DFT results

At the r2SCAN+rVV10 level, Cl3 Tl1 (space group C2/m) shows a shear modulus of 7 GPa and a Young's modulus of 19 GPa.